First-principles data

DFT-r2SCAN predicts that Pd3NiSe4 in P42/m, No. 84 has an a-axis lattice constant of 6.718 Å and a lattice constant c of 6.878 Å.
DFT-r2SCAN gives VFeP in Pnma an a-axis lattice constant of 5.863 Å, a lattice parameter b of 3.461 Å, a lattice constant c of 6.631 Å, a ρ_calc of 6.800 g/cm3, a mean NN distance of 2.273 Å and an average distance d_avg from V to the 15 nearest atoms of 2.700 Å.
DFT-r2SCAN gives Zr substituting for Ta (site 1 of 2) in TaRh in Pmma, No. 51 (substituted fraction x = 1/12) an a-axis lattice constant of 13.71 Å, a lattice parameter b of 2.870 Å, a lattice constant c of 4.812 Å, a mean distance between the dopant and its 12 nearest neighbours of 2.848 Å and a lattice volume change on a per-atom basis of 0.942 %.
DFT-r2SCAN predicts that Pt2Pd in I4/mmm has an a-axis lattice constant of 2.781 Å and a lattice constant c of 11.74 Å.
DFT-HSE06 predicts that BaSiP2O8 in C2/m, No. 12 has an a-axis lattice constant of 7.967 Å, a lattice parameter b of 4.961 Å and a lattice constant c of 7.674 Å.
DFT-r2SCAN predicts that Zn substituting for Mg in MgHfN2 in I41/amd (1 in 8) has an a-axis lattice constant of 4.401 Å, a lattice constant c of 9.147 Å, a mean distance between the dopant and its 6 nearest neighbours of 2.285 Å and a lattice volume change on a per-atom basis of 0.113 %.
DFT-PBEsol gives Ca4Sn8Bi5Sb3 in Cm, No. 8 (remark: doubtful: the k-mesh, or the interpolation on it, may be too coarse) an a-axis lattice constant of 9.513 Å, a lattice parameter b of 9.092 Å and a lattice constant c of 13.13 Å.
DFT-r2SCAN predicts that rubidium fluosilicate (Rb2SiF6) in Fm-3m, No. 225 has an a-axis lattice constant of 8.386 Å, a ρ_calc of 3.526 g/cm3, a mean NN distance of 1.989 Å and a minimum nearest-neighbour distance of 1.702 Å. Measurements on Rb2SiF6 (Fm-3m) find a = 8.47 Å (J1_1 (K2PtCl6 type), diffraction) and a density of 3.332 g/cm³.
DFT-r2SCAN predicts that Ge substituting for As in CuGa3As2Se2 in P-4m2, No. 115 (substituted fraction x = 1/8) has an a-axis lattice constant of 3.975 Å, a lattice constant c of 11.31 Å, a mean distance between the dopant and its 4 nearest neighbours of 2.399 Å and a lattice volume change on a per-atom basis of 0.181 %.
DFT-r2SCAN gives Sb substituting for S in BaPdS2 in Cmcm, No. 63 (substituted fraction x = 1/16) an a-axis lattice constant of 6.835 Å, a lattice parameter b of 10.81 Å, a lattice constant c of 5.692 Å, a mean distance between the dopant and its 2 nearest neighbours of 2.551 Å and a lattice volume change on a per-atom basis of 1.845 %.
DFT-r2SCAN gives a sheet of Hf2TaS3Te3 an a-axis lattice constant of 3.702 Å, a lattice parameter b of 19.23 Å and a geometric thickness (center to center of the outermost atoms) of 3.851 Å.
DFT-HSE06 predicts that S substituting for Te (next to 3 Ga) in InGa3Se4Te2 in Cm, No. 8 (doped with 8.33% sulfur) has an a-axis lattice constant of 13.25 Å, a lattice parameter b of 4.042 Å, a lattice constant c of 11.92 Å, a mean distance between the dopant and its 3 nearest neighbours of 2.363 Å and a lattice volume change on a per-atom basis of -0.936 %.